DFT results

crystal, symmetry, system, functional, remark, result
Mg2PdAl, P63/mmc, "(11-20) surface, 10.9 Å film", r²SCAN+D3(BJ)-ATM, -, D(E) averaged from about 0.2 eV below to about 0.2 eV above EF 0.482 states/eV per atom
TiTa2Mo, Immm, "(010) surface, 6.9 Å film", DFT (PBEsol), -, D(E) averaged from about 0.2 eV below to about 0.2 eV above EF 1.302 states/eV per atom
Ta3Nb2Fe, Cmmm, "(100) surface, 9.0 Å film", HSE06 hybrid DFT, -, D(E) averaged from about 0.2 eV below to about 0.2 eV above EF 0.760 states/eV per atom; spin polarization ratio near the Fermi energy 8.35 %; max. atomic spin moment ms 3.010 μB
rhombohedral Al3CuCo, R3m, "(11-20) slab, 6.8 Å thick layer", r2SCAN meta-GGA, -, D(E) averaged from about 0.2 eV below to about 0.2 eV above EF 0.438 states/eV per atom; spin polarization ratio near the Fermi energy 1.92 %; max. atomic spin moment ms 1.895 μB
triclinic Co4Ir3, P-1, "(001) slab, 11.6 Å thick layer", r2SCAN meta-GGA, -, D(E) averaged from about 0.2 eV below to about 0.2 eV above EF 1.188 states/eV per atom; spin polarization ratio near the Fermi energy -24.81 %; max. atomic spin moment ms 2.030 μB
diyttrium carbide electride, R-3m, "(10-11) slab, 15.2 Å thick layer", r2SCAN meta-GGA, -, D(E) averaged from about 0.2 eV below to about 0.2 eV above EF 0.790 states/eV per atom
AuAg4In, Cmmm, -, DFT-LDA, -, D(E) averaged from about 0.2 eV below to about 0.2 eV above EF 0.291 states/eV per atom
trigonal La3As2S, P-3m1, "(11-20) slab, 12.8 Å thick layer", r2SCAN meta-GGA, doubtful, D(E) averaged from about 0.2 eV below to about 0.2 eV above EF 0.428 states/eV per atom
tetragonal Ru3Nb, I4/mmm, -, optB88-vdW, -, D(E) averaged from about 0.2 eV below to about 0.2 eV above EF 1.041 states/eV per atom; mean Fermi speed 4.779 10⁵ m/s
monoclinic Cd4SSe3, C2/m, "(010) slab, 9.8 Å thick layer", HSE06 hybrid DFT, -, D(E) averaged from about 0.2 eV below to about 0.2 eV above EF 0.068 states/eV per atom
Y2RuIn3, P63/mmc, "(10-10) surface, 10.0 Å film", r2SCAN meta-GGA, -, D(E) averaged from about 0.2 eV below to about 0.2 eV above EF 0.700 states/eV per atom
hexagonal PdYMg, P-62m, "(10-10) slab, 12.8 Å thick layer", DFT (PBEsol), -, D(E) averaged from about 0.2 eV below to about 0.2 eV above EF 0.856 states/eV per atom
Sr3Co2O4Cl2, -, "(101) film, about 8 Å thick, with Mn for the outermost Co", DFT (PBEsol), -, D(E) averaged from about 0.2 eV below to about 0.2 eV above EF 0.319 states/eV per atom; spin polarization ratio near the Fermi energy -71.65 %; max. atomic spin moment ms 3.783 μB
tetragonal AlHf8, I4/mmm, -, DFT (PBEsol), -, D(E) averaged from about 0.2 eV below to about 0.2 eV above EF 0.946 states/eV per atom; GH 54.94 GPa; E_Hill 141.7 GPa; elastic stiffness constant C11 190.7 GPa; elastic stiffness constant C12 65.03 GPa; elastic stiffness constant C13 86.23 GPa
CuInSn2, P4/mmm, "(110) surface, 9.1 Å film", DFT (PBEsol), doubtful, D(E) averaged from about 0.2 eV below to about 0.2 eV above EF 0.420 states/eV per atom
In5Se, Cm, -, DFT (PBEsol), -, D(E) averaged from about 0.2 eV below to about 0.2 eV above EF 0.392 states/eV per atom
tetragonal Cu2YbSi2, I4/mmm, "(100) slab, 3.9 Å thick layer", HSE06 hybrid DFT, doubtful, D(E) averaged from about 0.2 eV below to about 0.2 eV above EF 0.522 states/eV per atom
tetragonal Pd2ThGe2, I4/mmm, "(100) slab, 4.3 Å thick layer", DFT (PBEsol), -, D(E) averaged from about 0.2 eV below to about 0.2 eV above EF 0.589 states/eV per atom
orthorhombic Co2RhSc3Ge3, Amm2, "(010) slab, 5.5 Å thick layer", r2SCAN meta-GGA, -, D(E) averaged from about 0.2 eV below to about 0.2 eV above EF 0.609 states/eV per atom; spin polarization ratio near the Fermi energy -20.47 %; max. atomic spin moment ms 1.728 μB
monoclinic Mo3W6Nb2, C2/m, "(100) slab, 14.2 Å thick layer", r²SCAN+SOC, -, D(E) averaged from about 0.2 eV below to about 0.2 eV above EF 0.567 states/eV per atom
rhombohedral Mo3V3Sb2, R32, "(10-10) slab, 6.1 Å thick layer", DFT (PBEsol), -, D(E) averaged from about 0.2 eV below to about 0.2 eV above EF 0.948 states/eV per atom
Rh3Ti2, -, "thin (001)-oriented layer, thickness ~8 Å, Ir replacing the outermost Rh atoms", r2SCAN meta-GGA, -, D(E) averaged from about 0.2 eV below to about 0.2 eV above EF 0.943 states/eV per atom
tetragonal NbZr4C4, I4/m, "(001) slab, 9.3 Å thick layer", r2SCAN meta-GGA, -, D(E) averaged from about 0.2 eV below to about 0.2 eV above EF 0.414 states/eV per atom
orthorhombic PdMgSr, Pnma, "(100) slab, 15.0 Å thick layer", mBEEF, doubtful, D(E) averaged from about 0.2 eV below to about 0.2 eV above EF 0.481 states/eV per atom
orthorhombic NbTa2AsP2, Amm2, "(110) slab, 9.5 Å thick layer", vdW-DF2, -, D(E) averaged from about 0.2 eV below to about 0.2 eV above EF 0.500 states/eV per atom
orthorhombic PdMo2Hf3, Cmmm, "(010) slab, 6.9 Å thick layer", DFT-LDA, -, D(E) averaged from about 0.2 eV below to about 0.2 eV above EF 1.094 states/eV per atom
tetragonal Ni5Rh4, I4/mmm, "(100) slab, 15.5 Å thick layer", r²SCAN+rVV10, -, D(E) averaged from about 0.2 eV below to about 0.2 eV above EF 1.041 states/eV per atom; spin polarization ratio near the Fermi energy -39.69 %; max. atomic spin moment ms 1.215 μB
tetragonal Pt2GdSi2, P4/nmm, "(100) slab, 4.2 Å thick layer", HSE06 hybrid DFT, -, D(E) averaged from about 0.2 eV below to about 0.2 eV above EF 0.386 states/eV per atom; spin polarization ratio near the Fermi energy -14.00 %; max. atomic spin moment ms 7.094 μB
tetragonal CuAuSrGe2, I-4m2, "(100) slab, 10.9 Å thick layer", HSE06 hybrid DFT, doubtful, D(E) averaged from about 0.2 eV below to about 0.2 eV above EF 0.392 states/eV per atom
Nb2Ni, I4/mcm, "(100) surface, 9.2 Å film", HSEsol, -, D(E) averaged from about 0.2 eV below to about 0.2 eV above EF 0.841 states/eV per atom
rhombohedral GaRhSr2, R3m, "(11-20) slab, 10.7 Å thick layer", r2SCAN meta-GGA, -, D(E) averaged from about 0.2 eV below to about 0.2 eV above EF 0.688 states/eV per atom
cubic NiCoAs, F-43m, "(110) slab, 5.7 Å thick layer", DFT-LDA, -, D(E) averaged from about 0.2 eV below to about 0.2 eV above EF 0.660 states/eV per atom